DFT results

SiC (P63mc), interstitial F at the C core of the basal 90° Shockley partial, 4H polytype, Burgers vector 1/3⟨1-100⟩, line along ⟨11-20⟩, glide plane (0001), core structure: glide set, with the double-period reconstruction, one defect per 12.3 Å of line / HSE06 on r²SCAN geometries (remark: the same calculation in r2SCAN missed its lab check in Si) / Eb to the dislocation (Eb > 0 attractive), EF − E_VBM = 0.49 eV 2.76 eV / Eb to the dislocation (Eb > 0 attractive), EF − E_VBM = 2.91 eV 1.70 eV
cubic gallium arsenide (GaAs) (F4̄3m, no. 216), interstitial H at the As core of the perfect 60° dislocation, Burgers vector 1/2⟨110⟩, line along ⟨110⟩, glide plane (111), core structure: glide set, with a 5/7 ring and a single period, one defect per 16.0 Å of line / DFT (r2SCAN) (remark: this method missed its lab check in Si; includes the potential of a charged line, which depends on the cell) / Eb to the dislocation (Eb > 0 attractive), EF − E_VBM = 0.16 eV 1.34 eV / Eb to the dislocation (Eb > 0 attractive), EF − E_VBM = 0.72 eV 1.31 eV
Si (Fd-3m), Be on Si's site at the 90° Shockley partial, Burgers vector 1/6⟨112⟩, line along ⟨110⟩, glide plane (111), core structure: glide set, with the double-period reconstruction, one defect per 15.4 Å of line / HSE06 on r²SCAN geometries (remark: the same calculation in r2SCAN missed its lab check) / Eb to the dislocation (Eb > 0 attractive), EF at midgap, q_core = -1, q_bulk = -2 0.48 eV / Eb to the dislocation (q = 0, Eb > 0 attractive) 0.93 eV / Eb to the dislocation (q = -1, Eb > 0 attractive) 0.65 eV / Eb to the dislocation (q = -2, Eb > 0 attractive) 0.30 eV
hexagonal gallium nitride (GaN) (P6₃mc, no. 186), Zn on Ga's site at the perfect basal screw dislocation, Burgers vector 1/3⟨11-20⟩, line along ⟨11-20⟩, core structure: shuffle set, in the middle of a six-membered ring, one defect per 12.7 Å of line / HSE06 on r²SCAN geometries (remark: the same calculation in r2SCAN missed its lab check in Si) / Eb to the dislocation (q = -1, Eb > 0 attractive) 0.52 eV / Eb to the dislocation (q = 0, Eb > 0 attractive) 1.01 eV